Simulation summary

[r²SCAN] LuNiGa (space group Pnma): electrons per atom (filled shells, Lu 5d) = 2.2, band centre from the Fermi level (filled shells, Lu 5d) = -2.68 eV, electrons per atom (filled shells, Lu 4f) = 14, band centre from the Fermi level (filled shells, Lu 4f) = -4.71 eV, electrons per atom (filled shells, Ni 3d) = 8.8, band centre from the Fermi level (filled shells, Ni 3d) = -1.92 eV
[r²SCAN+rVV10] Ti2NbS6 (space group C2/m): electrons per atom (filled shells, Ti 3d) = 2.7, electrons per atom (filled shells, Nb 4d) = 3.9, electrons per atom (filled shells, S 3p) = 4.5, band centre from the Fermi level (filled shells, S 3p) = -3.42 eV
[r²SCAN] Hf7Co3 (space group P6_3mc): electrons per atom (filled shells, Hf 5d) = 3.1, band centre from the Fermi level (filled shells, Hf 5d) = -1.88 eV, electrons per atom (filled shells, Co 3d) = 7.9, band centre from the Fermi level (filled shells, Co 3d) = -1.98 eV
[r²SCAN+U] BaMn3Ti18O38 (space group P-1): electrons per atom (filled shells, Ba 5p) = 5.9, band centre from the valence band top (filled shells, Ba 5p) = -12.72 eV, electrons per atom (filled shells, Mn 3d) = 5.1, band centre from the valence band top (filled shells, Mn 3d) = -3.91 eV, electrons per atom (filled shells, Ti 3d) = 1.9, band centre from the valence band top (filled shells, Ti 3d) = -5.59 eV
[r²SCAN+rVV10] C7H16AgB11N4 (space group P-1): electrons per atom (filled shells, Ag 4d) = 9.8, band centre from the valence band top (filled shells, Ag 4d) = -0.99 eV, electrons per atom (filled shells, B 2p) = 2.3, band centre from the valence band top (filled shells, B 2p) = -2.78 eV, electrons per atom (filled shells, C 2p) = 2.6, band centre from the valence band top (filled shells, C 2p) = -5.29 eV
[r²SCAN] SrPdCu2Ga (space group Imm2): electrons per atom (filled shells, Ga 4p) = 2.7, band centre from the Fermi level (filled shells, Ga 4p) = -2.60 eV
[r²SCAN] Ta5Ni4P4 (space group I4/m): electrons per atom (filled shells, Ta 5d) = 4.2, band centre from the Fermi level (filled shells, Ta 5d) = -3.41 eV, electrons per atom (filled shells, Ni 3d) = 8.9, band centre from the Fermi level (filled shells, Ni 3d) = -2.52 eV, electrons per atom (filled shells, P 3p) = 3.7, band centre from the Fermi level (filled shells, P 3p) = -5.96 eV
[r²SCAN+rVV10] C18H13NO (space group C2/c): electrons per atom (filled shells, N 2p) = 3.1, band centre from the valence band top (filled shells, N 2p) = -6.02 eV
[r²SCAN] NiRhPdPt (space group I-4m2): electrons per atom (filled shells, Pt 5d) = 8.9, band centre from the Fermi level (filled shells, Pt 5d) = -3.54 eV
[r²SCAN] NiRhZn3 (space group Cmcm): electrons per atom (filled shells, Ni 3d) = 9.1, band centre from the Fermi level (filled shells, Ni 3d) = -1.67 eV, electrons per atom (filled shells, Rh 4d) = 8.8, band centre from the Fermi level (filled shells, Rh 4d) = -2.57 eV, electrons per atom (filled shells, Zn 3d) = 10, band centre from the Fermi level (filled shells, Zn 3d) = -7.50 eV
[r²SCAN] HfCo4P2 (space group P42/mnm): electrons per atom (filled shells, Hf 5d) = 3.3, band centre from the Fermi level (filled shells, Hf 5d) = -3.58 eV, electrons per atom (filled shells, Co 3d) = 7.9, band centre from the Fermi level (filled shells, Co 3d) = -2.41 eV, electrons per atom (filled shells, P 3p) = 3.8, band centre from the Fermi level (filled shells, P 3p) = -5.73 eV
[r²SCAN] Rh3IrPt2 (space group P4/mmm): electrons per atom (filled shells, Rh 4d) = 8.2, band centre from the Fermi level (filled shells, Rh 4d) = -3.03 eV, electrons per atom (filled shells, Ir 5d) = 7.7, band centre from the Fermi level (filled shells, Ir 5d) = -3.94 eV, electrons per atom (filled shells, Pt 5d) = 8.9, band centre from the Fermi level (filled shells, Pt 5d) = -3.77 eV